Simulation summary

Within r2SCAN with HSE06 band edges, a native silver interstitial (Ag_i) in Ag2Ta4O11 (R-3c) is found to have a transition level below conduction band (+1/-1) of 0.31 eV. Iridium-193 Mössbauer spectra of Ti11Ir4Ga9 (Cmmm) was studied in r2SCAN, where its quadrupole splitting (Ir) equals 2.53 mm/s, its field gradient Vzz (Ir) equals 16.2 ×10²¹ V/m² and its field gradient's asymmetry (Ir) equals 0.24. TlH2PO3 (Pna2_1) was studied in r2SCAN, where its electron polaron mass equals 2.3 m_e. Within r2SCAN, gold-197 Mössbauer spectra of AgAu4Ga2 (C2/m) is found to have a quadrupole splitting (Au) of -1.50 mm/s, a field gradient Vzz (Au) of -13.8 ×10²¹ V/m² and a field gradient's asymmetry (Au) of 0.38. Within r2SCAN, MnAuAl2 (P4/mmm) is found to have a quadrupole coupling size (Au) of 173 MHz and a highest NQR line (Au) of 86.5 MHz. RbBi (P2_1/c) was studied in r2SCAN+rVV10 shifted to the HSE06 gap, where its onset of direct absorption at 10 per μm equals 1.56 eV. P63/mmc Ti2GaC(10-10) on R3m GeTe(11-20) was studied in r2SCAN+rVV10 with HSE06 band edges (remark: this method failed a lab check: a barrier's change between two metals on one substrate), where its hole barrier equals -0.03 eV. A random alloy of Gd0.375Y0.625TaO4 (C2/c) was studied in r2SCAN, where its net spin moment equals 0.00 μB/atom. C16H9NO2S (P-1) was studied in r2SCAN+rVV10 shifted to the HSE06 gap, where its Abbe number equals 7.9. Within r2SCAN with HSE06 band edges, a native bismuth interstitial (Bi_i) in Bi6SeO12 (R-3) (host decomposition products as atomic reservoirs) (remark: further charges may be stable) is found to have a formation energy with Fermi level at valence band top (charge +3) of -0.88 eV, a formation energy with Fermi level at valence band top (charge +2) of 0.03 eV and a formation energy with Fermi level at valence band top (charge +1) of 1.06 eV. AuTiS2 (R-3m) was studied in r2SCAN, where its field gradient Vzz (Au) equals -37.0 ×10²¹ V/m², its field gradient's asymmetry (Au) equals 0.00, its quadrupole coupling size (Au) equals 489 MHz and its highest NQR line (Au) equals 245 MHz. CaZn2Si2O7·H2O (Aea2) (at 300 K) was studied in r2SCAN, where its frequency below which heat is carried in 100 nm grains (50%) equals 72 cm-1 and its frequency below which heat is carried in 100 nm grains (90%) equals 153 cm-1. Electrons as charge carriers in rhombohedral Sb2Te3 (R-3m) was studied in r2SCAN with spin–orbit coupling (remark: The undoped crystal's own electrons and holes change the coefficient by 10 μV/K or more up to 10¹⁸ per cm³ at 300 K, up to 10¹⁹ at 600 K and up to 10²⁰ at 900 K, and the second set's often at heavier doping and lower temperature too. Those values, of which some even have their sign reversed, hang on the gap, and on giving electrons and holes the same relaxation time. r2SCAN usually makes a gap too narrow. HSE06 gives these bands a gap of 0.04 eV), where its highest power factor over relaxation time (with a coefficient of at least 100 microvolt per K, 300 K) equals 6.0 ×10¹⁰ W/(m K² s). Within r2SCAN, BaC4O4 (I4/mcm) (temp. 600 K) is found to have a heat capacity weighted anharmonic linewidth percent of frequency of 4.1. Within r2SCAN, ZrIr2Zn (P4/mmm) is found to have a quadrupole coupling size (Ir) of 448 MHz and a highest NQR line (Ir) of 225 MHz. Within r2SCAN, CrRh6Zn5 (Cmmm) is found to have a Curie temperature of 65 K, a mean field temperature of 95 K and a Curie Weiss temperature of 95 K.